Si(100)-(2×1), with one H on each dimer atom, band of the antisymmetric N-C stretch of CH3 bonded to N (mixed with the rock of CH3 bonded to N; 2 modes per cell) at the reacting site after the step Si-H* + HfCp(NMe2)3 → Si-Hf(C5H5)(NMe2)2* + HNMe2, 1.2 nm² cell / DFT (PBEsol) (remark: not checked against measurements; the product may have lower forms; rough, from few k-points) / in-plane IR intensity per cell (x + y): 54 km/mol
α-cristobalite SiO$_2$(101) with a single-silanol density of 4.9 nm⁻², band of the antisymmetric Si-H stretch of SiH2 bonded to I and O (one mode per cell) at the reacting site after the step O-H* + SiH2I2 → O-SiH2I* + HI, in-plane cell area of 1.6 nm² / DFT (PBEsol) (remark: not checked against measurements; the product may have lower forms) / surface-normal component of the infrared intensity per cell: 10 km/mol